DFT results

Ru(0001), with a quarter layer of O in hcp hollows (2×2), surface Ru atom (bonded to 9 Ru, and to F of the adsorbate; 1.2 Å below the adsorbate-free surface's top heavy atom; one of 3 alike) beside reacted CF (split into CO (with O from the slab, on Ru) and F (on Ru)), coverage 0.99 per nm²
functional: PBEsol ΔSCF on r²SCAN+rVV10 geometries
remark: its lab check passed, but had no case like this; other products may be lower
Ru 3d5/2 core-electron binding energy (CEBE) from EF on a scale anchored to one measured line: 279.87 eV
Ru 3d5/2 relative binding energy (substrate line set to zero): -0.12 eV